DFT results

crystal & symmetry & case & theory & remark & result \\
\hline
m-zirconia & - & complex formed by substitutional chlorine on the oxygen site and substitutional lanthanum on the zirconium site, charge -1, spin 1/2, on the O site with 3 Zr at a mean 2.09 Å, about C1 symmetry, nucleus: Zr with 6 O at 2.05 to 2.30 Å and 1 Cl at 2.49 Å, with the most spin & r2SCAN on HSE06 geometries & not checked against measurements; the sign means little, as η is near 1 & quadrupole coupling eQVzz/h of ⁹¹Zr 37.7 MHz \\
ordered Hf$_{0.5}$Zr$_{0.5}$O$_2$ & Pc & complex formed by substitutional lanthanum on the zirconium site and substitutional tungsten on the hafnium site, polar orthorhombic phase, Hf and Zr in alternate (001) planes, charge -3, spin 1, about C1 symmetry, nucleus: Zr with 7 O at 2.06 to 2.22 Å, 3.46 Å from the atom with the most spin & DD-PBE0 on HSE06 geometries & not checked against measurements & quadrupole coupling eQVzz/h of ⁹¹Zr 24.4 MHz \\
zirconium silicate & I4$_1$/amd & complex formed by a vacant oxygen site and hydrogen in an interstitial position, charge -2, spin 1/2, about C1 symmetry, nucleus: Zr with 1 H at 2.02 Å and 7 O at 2.11 to 2.33 Å, 3.15 Å from the atom with the most spin & r2SCAN on HSE06 geometries & not checked against measurements & quadrupole coupling eQVzz/h of ⁹¹Zr 22.3 MHz \\
wurtzite AlN & P63mc & Zr on Al's site next to a vacancy of N, charge +1, spin 1/2, about Cs symmetry, nucleus: Zr with 4 N at 2.04 to 2.79 Å, part of the defect and with the most spin & PBEsol on HSE06 geometries & not checked against measurements & quadrupole coupling eQVzz/h of ⁹¹Zr -25.5 MHz \\
alpha-quartz silica & P3$_2$21 & complex formed by substitutional nitrogen on the oxygen site and substitutional zirconium on the silicon site, charge +2, spin 1/2, about C1 symmetry, nucleus: Zr with 6 O at 1.87 to 2.89 Å and 1 N at 2.17 Å, part of the defect, 2.17 Å from the atom with the most spin & PBEsol on HSE06 geometries & - & quadrupole coupling eQVzz/h of ⁹¹Zr 23.6 MHz; net spin on the atom (in its Voronoi cell) 0.011 electrons \\
HfO2 & Pca21 & Sc on Hf's site next to Zr on Hf's site, charge 0, spin 1/2, about C1 symmetry, nucleus: Zr with 7 O at 2.02 to 2.29 Å, part of the defect, 3.73 Å from the atom with the most spin & HSE06 & the electron may be partly the host's own & quadrupole coupling eQVzz/h of ⁹¹Zr 20.8 MHz; field-gradient asymmetry η 0.87; net spin on the atom (in its Voronoi cell) -0.001 electrons \\